r²SCAN gives orthorhombic Bi<sub>2</sub>MnSc (space group Pmma) a maximum local moment m<sub>max</sub> of 4.22 μ_B, a saturation magnetization of 0.45 T, a spin polarization ratio at the Fermi energy (absolute value) of 75 % and an energy advantage of parallel spin alignment over the best alternative arrangement of 44 meV per magnetic atom. r²SCAN+rVV10 predicts that orthorhombic CoH<sub>4</sub>N<sub>2</sub> (space group Ibam) has a maximum local moment m<sub>max</sub> of 2.21 μ_B, a saturation magnetization of 0.00 T and an energy advantage of parallel spin alignment over the best alternative arrangement of -145 meV per magnetic atom. r²SCAN predicts that TaMnCo2 (space group P3m1) (remark: the magnetic order is undecided) has a maximum local moment m<sub>max</sub> of 3.67 μ_B, a saturation magnetization of 1.13 T, a spin polarization ratio at the Fermi energy (absolute value) of 0.0 % and an energy advantage of parallel spin alignment over the best alternative arrangement of 3 meV per magnetic atom. r²SCAN+rVV10 gives Li2NiS2 (space group P-3m1) a maximum local moment m<sub>max</sub> of 1.48 μ_B, a saturation magnetization of 0.00 T and an energy advantage of parallel spin alignment over the best alternative arrangement of -7 meV per magnetic atom. r²SCAN gives Na5(O2)3 (space group I-4m2) a maximum local moment m<sub>max</sub> of 0.18 μ_B, a saturation magnetization of 0.08 T, a spin polarization ratio at the Fermi energy (absolute value) of 77 % and an energy advantage of parallel spin alignment over the best alternative arrangement of 0.0 meV per magnetic atom. r²SCAN+U gives K3CoF6 (space group Cmmm) a maximum local moment m<sub>max</sub> of 3.17 μ_B, a saturation magnetization of 0.00 T and an energy advantage of parallel spin alignment over the best alternative arrangement of -1 meV per magnetic atom. r²SCAN predicts that monoclinic Al<sub>2</sub>Fe<sub>3</sub>Mn (space group C2/m) has a maximum local moment m<sub>max</sub> of 3.09 μ_B, a saturation magnetization of 1.56 T, a spin polarization ratio at the Fermi energy (absolute value) of 43 % and an energy advantage of parallel spin alignment over the best alternative arrangement of 38 meV per magnetic atom. r²SCAN predicts that PtAuF6 (space group C2/m) (remark: the magnetic order is undecided) has a maximum local moment m<sub>max</sub> of 0.61 μ_B, a saturation magnetization of 0.00 T and an energy advantage of parallel spin alignment over the best alternative arrangement of -0.4 meV per magnetic atom.